Computed values

When the vacancy-oxygen pair (V_Al–O_i) in Al2Ti (Cmmm) (V_Al on Wyckoff 4j, a < b) is calculated with r2SCAN (remark: not checked against measurements), the ΔEf relative to the most stable O site (Al-rich limit set by E_f = 0 for a native defect) is 1.39 eV, the ΔEf relative to the most stable O site (Ti-rich limit set by E_f = 0 for a native defect) is 0.62 eV and the ΔEf relative to the most stable O site (midpoint chemical potentials) is 1.00 eV.

When oxygen at an interstitial site in PtSi (Pnma) is calculated with r2SCAN (remark: not checked against measurements; a lower pair with a displaced host atom isn't counted; the crystal distorts easily, so it may depend on the cell; may depend on the cell's size), the ΔEf relative to the most stable O site (Pt-rich limit set by E_f = 0 for a native defect) is 1.62 eV, the ΔEf relative to the most stable O site (Si-rich limit set by E_f = 0 for a native defect) is 2.18 eV and the ΔEf relative to the most stable O site (midpoint chemical potentials) is 1.90 eV.